B2GP-PLYP-D3(BJ)//ωB97X-D3(BJ) predicts that the gas-phase dissociative electron attachment e⁻ + AlF2(NH2) → AlF(NH2) + F⁻ (remark: not checked against measurements) has a thermodynamic energy threshold E_thr at 0 K of 3.38 eV.